Computed values

When Mo2SeTe3 (P3m1) is calculated with PBE+D2, the calculated widest gap near the Fermi level is 0.554 eV and the calculated gap between filled and empty levels is 0.554 eV. We ran r2SCAN+rVV10 on the D019 MoCo3(10-10) surface (t_film = 13.3 Å) (remark: doubtful) and found that its density of states within about 0.2 eV of the Fermi level is 0.818 states/eV per atom, its spin polarisation near the Fermi level is -9.77 % and its largest spin moment on one atom is 1.812 μB.